- Al2AgNiRu (No. 107): DFT-HSE06 density of electronic states g(E) within roughly 0.2 eV on either side of the Fermi level 0.244 states/eV per atom